Computed values

pristine RuAl (110) facet, Cl atom (in Cl2MoO2; bonded to Mo, and to Ru of the surface) of reacted MoO2Cl2 (split into Cl2MoO (on Al and Ru) and O (on Al and Ru)), adsorbed at an areal density of 1.00/nm²
functional: r²SCAN+rVV10
remark: other products may be lower
bond length Cl-Mo: 2.37 Å
bond length Cl-Ru (to the surface): 2.42 Å
height above the adsorbate-free surface's top heavy atom: 2.7 Å

α-cristobalite SiO2(101) with 4.9 single silanols per nm², Cl atom (in Cl2H2MoO2; bonded to Mo; accepting 2 H bonds from O) of the adsorbed product of the step O-MoCl3(OH)* + H2O → O-MoCl2(OH)2* + HCl (earlier: MoCl5 binds at O-H and loses Cl as HCl, then H2O replaces the grafted group's Cl with OH, releasing HCl), coverage 0.61 per nm²
functional: r²SCAN+rVV10
remark: the product may have lower forms
bond length Cl-Mo: 2.43 Å
shortest hydrogen-bond length from H to its acceptor (accepted from O): 2.31 Å
height above the adsorbate-free surface's top heavy atom: 1.9 Å

pristine TiN (100) facet, Cl atom (bonded to Mo, and to Ti of the surface; one of 2 alike) of intact adsorbed MoO2Cl2, adsorbed at an areal density of 0.86/nm²
functional: r²SCAN+rVV10
bond length Cl-Mo: 2.54 Å
bond length Cl-Ti (to the surface): 2.46 Å
height above the adsorbate-free surface's top heavy atom: 2.5 Å

bare Co(0001), Cl atom (bonded to Mo) of intact adsorbed MoO2Cl2, coverage 1.19 per nm²
functional: r²SCAN+rVV10
remark: partly dissociated, with a bond stretched by over 18%; at best metastable, as a reacted form is lower
bond length Cl-Mo: 2.30 Å
height above the adsorbate-free surface's top heavy atom: 3.7 Å

Ru(0001), with a quarter layer of O in hcp hollows (2×2), Cl atom (bonded to Mo, and to 2 Ru of the surface) of intact adsorbed MoOCl4, coverage 0.99 per nm²
functional: r²SCAN+rVV10
remark: at best metastable, as a reacted form is lower
bond length Cl-Mo: 2.62 Å
shortest bond length Cl-Ru (to the surface): 2.44 Å
longest bond length Cl-Ru (to the surface): 2.45 Å
height above the adsorbate-free surface's top heavy atom: 0.9 Å

hydroxylated bixbyite Y2O3(111), with 3.1 bridging OH per nm², Cl atom (in ClMoO2; bonded to Mo) of the adsorbed product of the step O-H* + MoO2Cl2 → O-MoO2Cl* + HCl, coverage 0.52 per nm²
functional: r²SCAN+rVV10
remark: the product may have lower forms
bond length Cl-Mo: 2.27 Å
height above the adsorbate-free surface's top heavy atom: 3.8 Å

clean NiSi(010) (Pnma setting, b the shortest axis), Cl atom (bonded to Mo) of intact adsorbed MoCl5, adsorbed at an areal density of 0.89/nm²
functional: r²SCAN+rVV10
remark: the thin slab distorts; the surface is metastable, as it has a lower form; partly dissociated, with a bond stretched by over 18%; at best metastable, as a reacted form is lower
bond length Cl-Mo: 2.30 Å
height above the adsorbate-free surface's top heavy atom: 4.2 Å

Ir(111) (clean surface), Cl atom (bonded to Mo) of intact adsorbed MoOCl4, adsorbed at an areal density of 0.98/nm²
functional: r²SCAN+rVV10
remark: partly dissociated, with a bond stretched by over 18%; at best metastable, as a reacted form is lower
bond length Cl-Mo: 2.29 Å
height above the adsorbate-free surface's top heavy atom: 4.4 Å

clean (001) face of HfO₂ in the monoclinic phase, Cl atom (bonded to Mo) of intact adsorbed MoO2Cl2, adsorbed at an areal density of 0.95/nm²
functional: r²SCAN+rVV10
remark: the surface is metastable, as it has a lower form; partly dissociated, with a bond stretched by over 18%; at best metastable, as a reacted form is lower; a bond of the surface opens
bond length Cl-Mo: 2.28 Å
height above the adsorbate-free surface's top heavy atom: 2.9 Å

clean rutile SnO₂(110), Cl atom (in ClMoO2; bonded to Mo, and to Sn of the surface) of the adsorbed product of the step MoO2Cl2 → MoO2Cl* + Cl*, adsorbed at an areal density of 0.78/nm²
functional: r²SCAN+rVV10
remark: the product may have lower forms
bond length Cl-Mo: 2.48 Å
bond length Cl-Sn (to the surface): 2.55 Å
height above the adsorbate-free surface's top heavy atom: 1.0 Å

H/Si(110) (1 ML, one H on each top Si), Cl atom (in ClMoO2; bonded to Mo) of the adsorbed product of the step Si-H* + MoO2Cl2 → Si-MoO2Cl* + HCl, adsorbed at an areal density of 0.80/nm²
functional: r²SCAN+rVV10
remark: the product may have lower forms
bond length Cl-Mo: 2.26 Å
height above the adsorbate-free surface's top heavy atom: 3.7 Å

4H-SiC(0001) with each outermost Si capped by one OH, Cl atom (in ClMoO2; bonded to Mo) of the adsorbed product of the step O-H* + MoO2Cl2 → O-MoO2Cl* + HCl, adsorbed at an areal density of 1.02/nm²
functional: r²SCAN+rVV10
remark: an idealized termination; the product may have lower forms
bond length Cl-Mo: 2.34 Å
height above the adsorbate-free surface's top heavy atom: 2.5 Å

clean amorphous InGaZnO₄ surface, Cl atom (bonded to Mo, and to In of the surface) of intact adsorbed MoO2Cl2, adsorbed at an areal density of 0.86/nm²
functional: r²SCAN+rVV10
remark: one small patch, and a learned potential made the glass; partly dissociated, with a bond stretched by over 18%; at best metastable, as a reacted form is lower
bond length Cl-Mo: 2.66 Å
bond length Cl-In (to the surface): 2.54 Å
height above the adsorbate-free surface's top heavy atom: 0.4 Å

bare W(110), Cl atom (in Cl3MoO; bonded to Mo, and to 2 W of the surface) of the adsorbed product of the step MoOCl4 → MoOCl3* + Cl*, coverage 0.88 per nm²
functional: r²SCAN+rVV10
remark: not fully relaxed in its magnetic state; the product may have lower forms
bond length Cl-Mo: 2.56 Å
shortest bond length Cl-W (to the surface): 2.60 Å
longest bond length Cl-W (to the surface): 2.66 Å
height above the adsorbate-free surface's top heavy atom: 2.3 Å

germanium (100) surface (2×1) whose dimers each carry one hydrogen atom and one OH group, with all the groups on the same side of the row, Cl atom (in ClMoO2; bonded to Mo) of the adsorbed product of the step O-H* + MoO2Cl2 → O-MoO2Cl* + HCl, adsorbed at an areal density of 0.78/nm²
functional: r²SCAN+rVV10
remark: the product may have lower forms
bond length Cl-Mo: 2.30 Å
height above the adsorbate-free surface's top heavy atom: 2.6 Å

bare Mo(110), Cl atom (in Cl3MoO; bonded to Mo, and to 3 Mo of the surface) of the adsorbed product of the step MoOCl4 → MoOCl3* + Cl*, coverage 0.89 per nm²
functional: r²SCAN+rVV10
remark: the product may have lower forms
bond length Cl-Mo: 2.54 Å
shortest bond length Cl-Mo (to the surface): 2.56 Å
longest bond length Cl-Mo (to the surface): 2.94 Å
height above the adsorbate-free surface's top heavy atom: 2.2 Å

Cu(111) (clean surface), Cl atom (bonded to Mo, and to Cu of the surface) of intact adsorbed MoO2Cl2, adsorbed at an areal density of 1.14/nm²
functional: r²SCAN+rVV10
remark: partly dissociated, with a bond stretched by over 18%; at best metastable, as a reacted form is lower
bond length Cl-Mo: 2.33 Å
bond length Cl-Cu (to the surface): 2.56 Å
height above the adsorbate-free surface's top heavy atom: 2.7 Å

hydroxylated β-Ga2O3(010), with 5.8 terminal OH and 5.8 bridging OH per nm², Cl atom (in ClMoO2; bonded to Mo) of the adsorbed product of the step O-H* + MoO2Cl2 → O-MoO2Cl* + HCl, coverage 0.73 per nm²
functional: r²SCAN+rVV10
remark: the product may have lower forms
bond length Cl-Mo: 2.32 Å
height above the adsorbate-free surface's top heavy atom: 2.1 Å

hydroxylated α-Al2O3(0001), with 15.3 bridging OH per nm², Cl atom (in Cl3MoO; bonded to Mo; accepting an H bond from O; one of 3 alike) of the adsorbed product of the step O-H* + MoOCl4 → O-MoOCl3* + HCl, coverage 0.73 per nm²
functional: r²SCAN+rVV10
remark: the product may have lower forms
bond length Cl-Mo: 2.44 Å
hydrogen-bond length from H to its acceptor (accepted from O): 2.23 Å
height above the adsorbate-free surface's top heavy atom: 2.5 Å

gaseous dichlorodioxomolybdenum (MoO2Cl2), Cl atom (bonded to Mo; one of 2 alike), gas phase, single molecule
functional: r²SCAN+rVV10
bond length Cl-Mo: 2.25 Å